Computed values

Q: What does HSE give for trigonal Hf3VAl2C2 (hafnium vanadium aluminum carbide) (P3m1)?
A: The density of states within about 0.2 eV of the Fermi level is 0.307 states/eV per atom.

Q: What does HSE12s give for Pt3Al (P4/mbm)?
A: The density of states within about 0.4 eV of the Fermi level is 0.431 states/eV per atom.

Q: What does HSE06+D3(BJ) give for a neutral Sn interstitial in trigonal Sn2S3Te (P3m1) (24-atom cell, from the pure elements) (remark: doubtful: it includes the strain energy of another functional's geometry)?
A: The formation energy is 0.00 eV.

Task: estimate the r²SCAN result for Cd3HgZn4Te8 (R3m).
Answer: lattice constant a 4.473 Å and lattice constant c 88.27 Å

Task: estimate the OFR2 result for neutral Hf on the Te site in trigonal Hf6PtTe2 (hafnium platinum telluride) (P31m) (27-atom cell).
Answer: density of states within about 0.4 eV of the Fermi level 0.681 states/eV per atom

Q: What does rMS-RPBEl give for a freestanding sheet of monoclinic HfSSe (C2/c) (1 layer)?
A: The electron affinity is 4.84 eV.

Task: estimate the HSE result for monoclinic CoSI (C2/m).
Answer: computed band gap 1.37 eV

Task: estimate the HISS result for a (11-20) slab of rhombohedral CuCoS2 (copper cobalt sulfide) (R-3m) (8.3 Å film).
Answer: computed band gap 1.69 eV